formula; symmetry; system; theory; remark; quadrupole coupling eQVzz/h of ²⁷Al [MHz]
wurtzite AlN; P6₃mc; N on the Al site (N_Al), charge +3, spin 1/2, about Cs symmetry, nucleus: Al with 4 N at 1.88 to 1.91 Å, 4.77 Å from the atom with the most spin, mean of 2 alike; PBEsol on HSE06 geometries; the sign means little, as η is near 1; 2.48